Calculated properties

Compound & Theory & Remark & Result \\
\hline
diffusive transport of boron along the Σ5[001](310) symmetric tilt GB in tungsten (bcc) & PBEsol & the same calculation in r2SCAN missed its lab check & activation energy including any defect formation (along [001]) 2.80 eV; activation energy including any defect formation (along [1-30]) 2.80 eV; activation energy in the easiest direction minus the bulk's 1.20 eV; activation energy in the easiest direction minus the bulk's, plus the segregation energy -3.05 eV \\
silicon grain-boundary diffusion along the CSL Σ5 (310)[001] symmetric tilt boundary in face-centred cubic copper & PBEsol & the same calculation in r2SCAN missed its lab check & activation energy including any defect formation (along [001]) 0.65 eV; activation energy including any defect formation (along [1-30]) 1.22 eV; activation energy in the easiest direction minus the bulk's -1.22 eV; activation energy in the easiest direction minus the bulk's, plus the segregation energy -1.56 eV \\
H diffusion in the Ru bulk & PBEsol & the same calculation in r2SCAN missed its lab check & activation energy including any defect formation 0.58 eV \\
hydrogen diffusion along the Σ11 (113)[1-10] symmetric tilt grain boundary in face-centered cubic aluminum & PBEsol & the same calculation in r2SCAN missed its lab check & activation energy including any defect formation (along [1-10]) 0.08 eV; activation energy including any defect formation (along [33-2]) 0.22 eV; activation energy in the easiest direction minus the bulk's -0.09 eV; activation energy in the easiest direction minus the bulk's, plus the segregation energy -0.24 eV \\